Relaxed structures from a DFT study of these cases:
- a regular Si-Si bond with added Cl near the interface of SiO2 on Si0.75Ge0.25(001) strained to Si
- a regular Si-Si bond near the interface of SiO2 on Si0.75Ge0.25(001) strained to Si

They can include metastable forms and reference structures, such as a clean host or a free molecule. Learned potentials proposed many of the starting structures, and made any amorphous part.

A periodic cell (ClGe20H6O69Si113, charge -1), relaxed in HSE06:
209
Lattice="10.8886 0 0 0 10.8886 0 0.5327 0.1803 30.2467" pbc="T T T"
O 2.837 8.194 0.173
O 8.331 2.716 0.272
Si 4.419 4.115 0.629
Si 1.684 7.097 0.609
Si 3.958 9.316 0.641
Si 1.286 1.272 0.701
Si 7.261 1.561 0.766
Si 7.47 7.378 0.778
Si 9.164 9.098 0.751
Si 9.442 3.78 0.868
Si 2.84 5.417 1.85
Si 2.828 0.033 1.965
Si 5.683 2.759 2.045
Si 8.322 5.524 1.988
Si 0.11 8.194 1.968
Si 5.597 8.203 1.952
Si 8.306 10.847 2.09
Si 0.063 2.602 2.178
Si 4.214 1.402 3.317
Si 1.516 4.072 3.31
Si 4.216 6.779 3.261
Si 1.477 9.55 3.339
Si 6.994 4.145 3.393
Si 9.708 6.808 3.377
Si 6.866 9.555 3.404
Si 9.622 1.277 3.513
Si 2.878 8.174 4.645
Si 2.883 2.763 4.701
Ge 5.537 5.446 4.74
Si 8.306 8.192 4.702
Si 8.316 2.757 4.765
Ge 0.152 5.411 4.751
Ge 0.13 10.819 4.832
Ge 5.513 10.915 4.777
Ge 1.522 1.401 6.136
Si 4.191 4.081 6.148
Ge 1.541 6.839 6.121
Ge 6.948 6.845 6.13
Si 4.157 9.504 6.125
Ge 6.934 1.416 6.164
Si 9.664 4.062 6.162
Si 9.612 9.482 6.182
Si 11.014 2.731 7.538
Si 5.55 2.765 7.535
Si 8.306 5.434 7.499
Si 2.872 5.451 7.529
Si 5.544 8.199 7.508
Si 11.005 8.16 7.516
Si 2.847 10.877 7.51
Si 8.295 10.892 7.531
Si 4.183 1.386 8.845
Si 9.637 1.38 8.897
Si 1.51 4.076 8.871
Si 6.95 4.095 8.879
Si 4.205 6.84 8.89
Si 9.647 6.799 8.855
Si 1.478 9.525 8.866
Si 6.914 9.54 8.87
Si 2.879 2.744 10.239
Ge 10.998 5.415 10.241
Si 2.848 8.211 10.249
Si 8.29 8.168 10.191
Ge 5.521 10.915 10.241
Si 8.298 2.759 10.266
Ge 5.574 5.452 10.271
Ge 10.996 10.872 10.274
Ge 1.503 6.807 11.641
Si 9.588 9.482 11.61
Ge 1.534 1.387 11.66
Ge 6.882 1.43 11.667
Si 4.208 4.075 11.658
Si 9.65 4.081 11.676
Ge 6.974 6.848 11.681
Si 4.158 9.577 11.657
Si 8.214 10.833 12.939
Si 11.036 2.746 13.016
Si 2.896 5.439 13.023
Si 10.925 8.119 12.974
Si 5.541 8.25 12.976
Si 5.526 2.793 13.122
Si 8.333 5.442 13.074
Si 2.858 10.914 13.111
Si 9.597 1.309 14.188
Si 4.25 6.873 14.325
Si 1.409 9.445 14.28
Si 1.542 4.088 14.384
Si 6.872 9.554 14.389
Si 4.18 1.438 14.531
Si 6.953 4.146 14.459
Si 9.636 6.829 14.471
Si 10.874 10.779 15.527
Si 8.363 2.66 15.637
Si 2.796 8.156 15.645
Ge 11.083 5.448 15.802
Ge 5.777 5.771 15.79
Si 8.233 8.23 15.758
Si 3.019 3 15.908
Ge 5.579 10.942 15.876
O 1.032 0.914 16.26
Si 10.043 3.644 16.927
Si 4.228 4.614 17.047
Si 3.959 9.598 17.024
Si 9.406 9.766 17.021
Si 7.309 1.197 17.132
Si 1.827 6.599 17.119
Si 0.785 2.04 17.397
O 2.292 2.649 17.386
Ge 6.98 7.144 17.479
O 3.04 5.615 17.597
O 8.379 10.927 17.602
H 3.003 10.524 17.687
O 5.008 3.975 18.322
H 9.555 4.006 18.268
O 10.114 8.967 18.252
O 6.862 2.102 18.409
O 1.167 7.237 18.457
Si 5.374 8.615 18.555
O 11.205 1.275 18.74
Si 6.349 3.491 19.09
O 7.5 4.618 19.084
Si 10.661 7.715 19.133
O 9.69 6.408 19.164
O 5.677 10.058 19.322
Si 8.095 6.138 19.53
O 4.759 7.599 19.697
Cl 7.769 8.298 20.163
Si 10.977 1.343 20.332
O 5.884 3.141 20.595
O 11.026 8.29 20.607
O 9.402 1.323 20.737
O 0.759 2.717 20.816
Si 5.657 10.476 20.885
O 0.76 10.893 20.963
O 4.649 0.83 21.097
O 8.089 5.794 21.168
O 3.323 3.053 21.271
Si 4.741 7.69 21.314
O 7.099 11 21.379
Si 4.766 2.391 21.482
O 1.691 5.068 21.611
Si 10.973 9.562 21.599
O 5.102 9.214 21.75
Si 8.606 0.4 21.813
Si 1.836 3.445 21.76
O 3.225 7.319 21.757
O 5.734 6.636 22.029
O 9.446 9.923 21.989
Si 7.165 6.003 22.456
Si 2.448 6.152 22.538
O 5.243 2.533 23.025
O 0.849 9.215 22.974
O 6.981 4.543 23.137
O 8.582 1.146 23.244
O 1.494 2.92 23.248
O 3.55 5.297 23.364
O 1.442 6.772 23.636
O 7.78 6.963 23.624
H 1.877 3.35 24.015
Si 6.15 3.463 23.977
Si 0.734 8.124 24.148
O 10.102 7.776 24.5
Si 8.054 1.226 24.751
O 7.093 2.514 24.883
Si 3.879 5.13 24.918
Si 8.666 7.23 24.938
O 5.212 4.255 25.029
O 7.246 10.754 25.144
O 2.623 4.297 25.531
O 1.431 8.697 25.475
O 4.058 6.571 25.608
O 9.334 1.45 25.721
O 8.821 5.828 25.755
O 8.023 8.354 25.931
O 5.495 8.798 25.971
H 2.877 10.662 26.145
Si 6.936 9.531 26.16
O 0.766 2.67 26.414
Si 4.568 7.664 26.679
Si 2.184 9.478 26.664
Si 2.025 3.579 26.843
Si 10.153 2.229 26.864
O 9.374 3.612 27.227
Si 9.011 5.198 27.226
O 3.281 8.435 27.291
O 3.171 2.659 27.506
O 5.367 4.15 27.687
O 6.943 10.192 27.652
O 5.407 6.836 27.803
O 1.105 9.964 27.776
O 1.638 4.743 27.881
O 5.371 1.448 28.001
O 10.217 6.026 27.95
O 10.328 1.167 28.085
O 7.641 5.403 28.052
Si 4.593 2.84 28.243
Si 6.064 5.459 28.35
Si 6.173 0.236 28.724
Si 0.599 5.531 28.821
Si 11.023 10.764 28.788
O 9.933 9.735 29.416
O 1.413 6.735 29.524
H 7.725 7.323 29.591
O 5.138 10.195 29.555
O 7.24 0.945 29.701
O 4.392 3.157 29.823
O 10.92 4.489 29.902
H 2.366 2.388 29.964
O 5.814 5.362 29.956
O 0.952 0.359 30.092

A periodic cell (ClGe20H6O69Si113, net moment 1 μB), relaxed in HSE06:
209
Lattice="10.8886 0 0 0 10.8886 0 0.5327 0.1803 30.2467" pbc="T T T"
O 2.831 8.204 0.176
O 8.322 2.727 0.28
Si 4.403 4.104 0.639
Si 1.683 7.104 0.617
Si 3.948 9.325 0.648
Si 1.275 1.269 0.696
Si 7.256 1.57 0.775
Si 7.457 7.38 0.782
Si 9.157 9.088 0.755
Si 9.43 3.785 0.892
Si 2.832 5.421 1.851
Si 2.818 0.042 1.968
Si 8.306 5.531 1.995
Si 0.103 8.195 1.972
Si 5.588 8.211 1.952
Si 5.669 2.754 2.052
Si 8.305 10.849 2.083
Si 0.059 2.601 2.18
Si 4.202 1.406 3.322
Si 1.506 4.08 3.306
Si 4.205 6.788 3.256
Si 1.465 9.559 3.336
Si 6.976 4.153 3.391
Si 9.697 6.815 3.378
Si 6.859 9.567 3.397
Si 9.613 1.279 3.51
Si 2.869 8.185 4.636
Si 2.875 2.776 4.696
Ge 0.142 5.42 4.746
Ge 5.524 5.458 4.733
Si 8.298 8.208 4.694
Ge 5.507 0.034 4.774
Si 8.306 2.766 4.754
Ge 0.12 10.827 4.829
Ge 1.509 1.416 6.124
Si 4.181 4.098 6.141
Si 9.651 4.074 6.149
Ge 1.531 6.854 6.11
Ge 6.935 6.863 6.112
Si 4.146 9.516 6.114
Ge 6.925 1.432 6.154
Si 9.601 9.495 6.176
Si 11.003 2.748 7.523
Si 5.544 2.785 7.522
Si 2.864 5.471 7.517
Si 8.292 5.455 7.474
Si 5.535 8.215 7.493
Si 10.998 8.176 7.505
Si 2.837 10.895 7.492
Si 8.287 10.911 7.52
Si 4.171 1.405 8.821
Si 9.631 6.815 8.83
Si 1.469 9.547 8.848
Si 9.629 1.402 8.883
Si 1.5 4.094 8.851
Si 6.941 4.126 8.859
Si 4.196 6.862 8.875
Si 6.902 9.559 8.85
Si 2.87 2.763 10.214
Si 8.293 2.795 10.239
Ge 10.98 5.432 10.209
Si 2.842 8.239 10.228
Si 8.283 8.191 10.165
Ge 5.508 10.936 10.213
Ge 5.564 5.478 10.255
Ge 10.992 10.899 10.258
Ge 1.532 1.411 11.645
Ge 6.864 1.471 11.617
Si 4.191 4.098 11.631
Ge 1.476 6.837 11.594
Si 9.574 9.512 11.582
Si 4.146 9.611 11.637
Si 9.654 4.098 11.659
Ge 6.966 6.882 11.656
Si 10.924 8.158 12.938
Si 5.541 8.294 12.949
Si 8.203 10.892 12.884
Si 11.038 2.762 13.011
Si 2.85 5.458 12.968
Si 8.336 5.474 13.033
Si 5.505 2.806 13.086
Si 2.854 10.947 13.105
Si 9.599 1.311 14.171
Si 4.194 6.911 14.23
Si 1.394 9.48 14.265
Si 6.855 9.649 14.34
Si 1.543 4.109 14.379
Si 6.968 4.141 14.384
Si 9.647 6.856 14.423
Si 4.174 1.472 14.535
Si 10.868 10.796 15.545
Si 8.377 2.685 15.598
Ge 5.693 5.728 15.626
Si 2.79 8.183 15.605
Si 8.273 8.339 15.637
Ge 11.077 5.479 15.782
Ge 5.592 0.117 15.901
Si 3.01 3.023 15.929
O 1.004 0.97 16.256
Si 10.025 3.683 16.914
Si 4.234 4.648 17.038
Si 3.923 9.651 16.985
Si 1.836 6.625 17.077
Ge 6.794 7.279 17.098
Si 9.394 9.791 17.052
Si 7.348 1.278 17.152
Si 0.764 2.074 17.415
O 2.272 2.682 17.407
O 3.057 5.661 17.582
O 8.384 10.973 17.639
H 2.962 10.555 17.675
H 9.466 4.061 18.224
O 5.096 4.118 18.32
O 10.007 8.897 18.288
O 6.997 2.289 18.406
O 1.174 7.27 18.416
Si 5.289 8.585 18.492
O 11.197 1.275 18.747
Si 6.393 3.617 19.129
Si 10.706 7.715 19.156
O 7.48 4.859 19.276
O 9.802 6.339 19.345
O 5.801 9.949 19.278
O 4.754 7.557 19.655
Si 8.358 6.015 20.01
Cl 7.701 7.973 20.064
Si 11.001 1.353 20.345
O 5.912 3.181 20.601
O 11.099 8.308 20.606
O 9.43 1.339 20.77
O 0.791 2.731 20.799
Si 5.709 10.433 20.824
O 4.717 0.807 20.966
O 0.789 10.91 20.989
O 3.356 3.004 21.254
Si 4.795 7.637 21.279
O 7.152 10.94 21.307
Si 4.804 2.351 21.443
O 1.754 5.052 21.608
O 8.348 5.696 21.59
Si 11.009 9.569 21.612
O 5.171 9.166 21.693
Si 8.631 0.376 21.807
Si 1.88 3.429 21.756
O 3.296 7.285 21.767
O 5.833 6.575 21.943
O 9.451 9.879 21.916
Si 2.493 6.135 22.553
Si 7.148 5.958 22.667
O 5.282 2.406 22.986
O 0.836 9.216 23.006
O 8.57 1.081 23.249
O 1.536 2.896 23.236
O 6.862 4.512 23.294
O 3.589 5.286 23.389
O 1.461 6.771 23.61
O 7.625 6.98 23.823
Si 6.073 3.331 24.043
H 1.83 3.362 24.023
Si 0.708 8.088 24.154
O 10.061 7.712 24.43
Si 8.065 1.156 24.771
O 7.06 2.409 24.915
Si 3.845 5.065 24.955
Si 8.667 7.212 25.038
O 5.05 4.018 25.077
O 7.296 10.666 25.155
O 2.509 4.349 25.532
O 1.362 8.625 25.512
O 4.15 6.485 25.637
O 9.347 1.431 25.715
O 8.851 5.785 25.791
O 5.55 8.736 25.989
O 8.105 8.337 26.068
H 2.851 10.59 26.085
Si 6.973 9.49 26.221
O 0.756 2.65 26.438
Si 4.604 7.619 26.697
Si 2.172 9.424 26.659
Si 10.149 2.196 26.885
Si 2.003 3.577 26.86
O 9.364 3.571 27.262
Si 9.027 5.162 27.27
O 3.29 8.385 27.252
O 3.197 2.678 27.455
O 5.397 4.157 27.7
O 6.939 10.197 27.68
O 1.133 9.938 27.793
O 1.647 4.712 27.934
O 5.426 6.833 27.857
O 5.368 1.454 28.001
O 10.236 6.002 27.964
O 10.323 1.12 28.085
O 7.662 5.397 28.089
Si 4.598 2.852 28.235
Si 6.086 5.452 28.392
Si 6.161 0.249 28.741
Si 11.031 10.728 28.798
Si 0.611 5.524 28.854
O 9.94 9.697 29.414
O 1.42 6.744 29.527
H 7.713 7.332 29.594
O 5.119 10.21 29.56
O 7.229 0.959 29.711
O 4.366 3.171 29.81
H 2.343 2.373 29.94
O 10.921 4.501 29.941
O 5.831 5.346 29.992
O 0.942 0.338 30.105
